r2SCAN gives the lithium magnesium tin telluride Li2MgSnTe4 [#10] an average distance from the Te site to its 6 nearest neighbors of 2.993 angstrom.

r2SCAN gives Sc4GeSe2Te [P2/m] an average distance from the Te site to its 6 nearest neighbors of 2.900 angstrom.

r2SCAN predicts that PbSn4Te5 [C2/m] has an average distance from the Te site to its 6 nearest neighbors of 3.203 angstrom.